Simulation summary

At the HSE06 level, Ca4PdO6 (R-3c) shows a lattice thermal conductivity along the a axis at 300 K from the Boltzmann transport equation with HSE06 of 3.17 W/(m K), a HSE06 phonon thermal conductivity in the b direction at 300 K from Boltzmann transport theory of 3.17 W/(m K), a HSE06 lattice thermal conductivity κ_lat in the c direction at 300 K from the phonon Boltzmann equation of 5.02 W/(m K), a cutoff MFP giving half of the total lattice thermal conductivity at 300 K by the BTE with the HSE06 hybrid functional of 11.9 nm, a mean phonon thermal conductivity κ_ph at 300 K for isotopically pure material (Boltzmann transport, HSE06) of 3.81 W/(m K) and a fraction of the scattering of heat-carrying phonons arising from four-phonon (4ph) processes in an HSE06 Boltzmann transport calculation at 300 K of 9.7 %.

According to r²SCAN, Tl₂Pr (Cmmm, orthorhombic) has a formation energy from the elements of -0.44 eV atom⁻¹.

According to r²SCAN, B3 ZnO has a calculated smallest valence-to-conduction band separation at the same k-point of 1.13 eV. In experiments on it, the band gap is 3.27 eV (zinc blende).

At the perturbation theory (r2SCAN) level, Sb₂TeS₂ (R-3m, rhombohedral) shows an electronic relative permittivity ε_el provided to AMSET of 20.6.

At the r²SCAN level, an Al₆Sr₅(0001) slab (P-6m2, hexagonal) shows a γ_surf of 0.60 J m⁻².

According to HSE06, NbHfNa₃Si₃O₁₂ (Cc, monoclinic) has a calculated energy gap of 4.82 eV.

According to r²SCAN, a SnCs₂F₆(01-12) slab (P-3m1, trigonal) has a γ_surf of 0.18 J m⁻².

According to r2SCAN, harmonic, HgAg₂GeSe₄ (I-42m, tetragonal) has a lowest zone-centre optical mode frequency calculated with r2SCAN (negative if imaginary) of 16 cm^-1, a highest Γ-point phonon frequency without LO-TO splitting (r2SCAN) of 265 cm^-1, a lowest cell-doubling phonon frequency (r2SCAN, negative if imaginary) of -8 cm^-1, a largest-magnitude imaginary frequency in the r2SCAN phonon spectrum (shown as negative, 0 if none) of -8 cm^-1 and a highest r2SCAN phonon frequency of 272 cm^-1.